Simulation summary

We ran r2SCAN on H_i in bcc Mo at the asymmetric Σ75 GB (3 -4 0)/(2 -11 10), 52.2° (position 3 in the MLIP stability order of 210 sites (most stable = 1), coverage of 0.67 solute atoms per nm²) (remark: not checked against measurements) and found that its energy of segregation from the most favorable bulk Mo site (negative for exothermic segregation) is -0.89 eV.